Computed values

Calculations on V<sub>2</sub>BS [P6<sub>3</sub>/mmc, no. 194] (spin-orbit: if heavy) with phonons alone in r2SCAN, at 300 K yield a phonon contribution to the electrical resistivity at 300 K at the r2SCAN level, with any spin-orbit coupling (SOC) correction included of 21.90 μΩ-cm and an electron mean free path λ at 300 K (r2SCAN, with any SOC correction) of 5.5 nm.
Calculations on TlSb<sub>3</sub>S<sub>5</sub> [P2<sub>1</sub>/c, no. 14] with a fit to the RPA's screening (on r2SCAN's bands) yield a screening wavenumber of 1.21 Å⁻¹.
Calculations on aluminium arsenate [Cmmm, no. 65] (temperature: 300) with Boltzmann equation in the hybrid HSE06 yield a Tr(κ<sub>ph</sub>)/3 at 300 K at the HSE06 level of 50.2 W m-1 K-1, a HSE06 Boltzmann-transport lattice thermal conductivity κ<sub>l</sub> along the poorest-conducting direction at 300 K of 25.88 W m-1 K-1, a ratio of maximum to minimum directional lattice thermal conductivity at 300 K from the Boltzmann transport equation with HSE06 of 2.73, a mean frequency-normalised phonon linewidth at 300 K from HSE06 Boltzmann transport of 0.83 % and a relative coherence contribution to the lattice thermal conductivity at 300 K (BTE, HSE06) of 0.67 %.
With r2SCAN, we obtain for MnSi<sub>3</sub>P<sub>5</sub> [P1, no. 1] a static dielectric constant ε<sub>0</sub> of 23.6.
With r2SCAN, we obtain for Sc<sub>7</sub>As<sub>3</sub>Se<sub>6</sub> [P4/mmm, no. 123] a calculated band gap of 0.00 eV.
Calculations on CaNb<sub>2</sub>CN<sub>2</sub> [P6<sub>3</sub>/mmc, no. 194] with r2SCAN, harmonic yield a min. optical phonon freq. at Γ (DFT-r2SCAN, neg. if imag.) of 71 1/cm, a highest q = 0 phonon frequency from the analytic part of the r2SCAN dynamical matrix of 670 1/cm, a r2SCAN frequency of the softest cell-doubling mode (imaginary shown as negative) of 46 1/cm, a phonon ω<sub>min</sub> (r2SCAN, negative if imaginary, else 0) of 0 1/cm, a max. phonon freq. (r2SCAN) of 670 1/cm and a phonon DOS centroid (r2SCAN) of 364 1/cm.
With phonons at Γ and the response to a field (r2SCAN), we obtain for AuAlTe2 [I-42d] (temperature: 600, bands: hse06, carriers: holes, doping: 19) an AMSET input static dielectric constant ε<sub>0</sub> of 14.2 and an effective energy of the polar optical phonons of 11 meV.
As measured, SrBi2Ta2O9 (Cmc21) has a band gap of 3.94 eV (photoconductivity). Calculations on SBT [I4/mmm, no. 139] with HSE06 yield a calculated band gap of 3.59 eV.
Calculations on NaTl<sub>2</sub>AgMo<sub>9</sub>Se<sub>11</sub> [Cc, no. 9] with HSE06 yield an E<sub>form</sub> of -0.63 eV/atom.
Calculations on ScIrAl [Cmcm, no. 63] with r2SCAN yield an intrinsic resistivity at 300 K of 29.9 μΩ-cm.
With r2SCAN, we obtain for Hg<sub>2</sub>ZnTe<sub>3</sub> [I-4m2, no. 119] (remark: without spin-orbit coupling) a calculated band gap of 0.10 eV.
With RPBE against the same mixture relaxed again, we obtain for LiMgGa<sub>10</sub>O<sub>16</sub> [C222<sub>1</sub>, no. 20] (compare: mixture) a RPBE energy relative to the mixture of competing phases of 31 meV/atom.
Calculations on NaNbSb<sub>2</sub>O<sub>6</sub> [Pa-3, no. 205] (gap: HSE06, wavelength: 193, period: 100, width: 30, height: 150) with r2SCAN+U with the gap of HSE06, with independent particles yield a refractive index n of the film at 193 nm of 2.06 and an imaginary refractive index k of the film at 193 nm of 1.17.
With r2SCAN, we obtain for AcGaN2 [P212121] an E<sub>form</sub> of -0.88 eV/atom.
Calculations on barium hexafluoroiridate(IV) [R-3, no. 148] with r2SCAN yield an E<sub>form</sub> of -2.73 eV/atom.
Calculations on FeSeS [Pbca, no. 61] with HSE06 yield a calculated band gap of 2.25 eV.
With r2SCAN+U, we obtain for CsNi<sub>2</sub>CoO<sub>6</sub> [P-31m, no. 162] (temperature: 300) a κ<sub>L</sub> along c at 300 K (r2SCAN+U, phonon BTE) of 1.33 W m-1 K-1.
Calculations on CaNiCo<sub>2</sub>O<sub>6</sub> [R-3, no. 148] (temperature: 300) with Boltzmann equation in r2SCAN+rVV10 yield an average lattice thermal conductivity at 300 K (r2SCAN+rVV10) of 34.7 W m-1 K-1, a κ<sub>lat</sub> along the lowest-conductivity axis (T = 300 K, BTE, r²SCAN) of 9.17 W m-1 K-1, a lattice thermal conductivity anisotropy ratio κ<sub>max</sub>/κ<sub>min</sub> at 300 K (BTE, r2SCAN) of 5.17, a mean relative phonon linewidth at 300 K (BTE, r2SCAN) of 0.46 % and a fraction of the phonon thermal conductivity carried by interband tunneling at 300 K (r2SCAN BTE) of 0.65 %.
With r2SCAN+U, we obtain for CuBe<sub>4</sub>AlO<sub>6</sub> [R-3m, no. 166] a rigidity modulus of 125 GPa and a Young's modulus (Y) of 314 GPa.
Calculations on HfSnO<sub>3</sub>(10-11) surface [R3m, no. 160] with r2SCAN (remark: may be polar) yield a surface energy γ of 0.91 J m⁻².
Calculations on SrYMgFeO<sub>6</sub> [Pc, no. 7] with r2SCAN+U yield an atomic volume of 11.2 Å³ per atom.
With r2SCAN, we obtain for Li<sub>3</sub>MgSbO<sub>5</sub> [P-1, no. 2] a mass density of 4.35 g/cm^3 and an E<sub>coh</sub> per atom of 4.53 eV/atom.
With r2SCAN+rVV10, we obtain for MgAl<sub>3</sub>NOF<sub>12</sub>(110) surface [Cm, no. 8] a surface energy γ of 0.65 J m⁻².
Calculations on Zr<sub>3</sub>Nb<sub>2</sub> [R-3m, no. 166] with r2SCAN yield a rigidity modulus of 24 GPa and a Young's modulus (Y) of 66 GPa.
Calculations on Nb<sub>3</sub>P [I-4, no. 82] with r2SCAN yield an incompressibility of 205 GPa.
With r2SCAN+rVV10, we obtain for Pb<sub>10</sub>Hf<sub>3</sub>Sn<sub>7</sub>O<sub>30</sub> [R3, no. 146] a rigidity modulus of 68 GPa and a Young's modulus (Y) of 176 GPa.
With r2SCAN, we obtain for LiPtSb [P6<sub>3</sub>/mmc, no. 194] a rigidity modulus of 25 GPa and a Young's modulus (Y) of 70 GPa.
With r2SCAN, we obtain for Na<sub>2</sub>MgSn [P6<sub>3</sub>/mmc, no. 194] a rigidity modulus of 21 GPa and a Young's modulus (Y) of 50 GPa.
With r2SCAN+U, we obtain for Gd2NpO6 [Immm] a mass density of 9.27 g/cm^3 and a decomposition energy (negative if stable) of 24 meV/atom.
With r2SCAN+rVV10, we obtain for Sb<sub>5</sub>Se<sub>5</sub>S<sub>2</sub> [C2/m, no. 12] a mass density of 5.47 g/cm^3, a decomposition energy (negative if stable) of 87 meV/atom, an E<sub>coh</sub> per atom of 3.01 eV/atom and a DOS at the Fermi level of 0.19 per eV per atom.
With r2SCAN, we obtain for YCu<sub>2</sub>Zn [P6<sub>3</sub>/mmc, no. 194] a mass density of 6.86 g/cm^3, a decomposition energy (negative if stable) of 20 meV/atom, an E<sub>coh</sub> per atom of 3.62 eV/atom and a DOS at the Fermi level of 0.69 per eV per atom.
With r2SCAN, we obtain for La2TiIr4Si3 [P-4m2] an upshift of the highest-wavenumber Raman line at 1% compressive linear strain of 22.8 1/cm.